2H-WSe2 (P63/mmc) with Cl on 6.25% of the Se sites (2.0×10²¹ cm⁻³), bulk layered crystal, periodic array of neutral dopants, at the undoped r2SCAN+rVV10 lattice, no spin-orbit coupling by r²SCAN on r²SCAN+rVV10 geometries (remark: not checked against measurements) => shift upon doping of the 4th-lowest conduction-band-edge sublevel 0.207 eV, spectral weight fraction of the fourth-lowest component of the split conduction band edge 9 %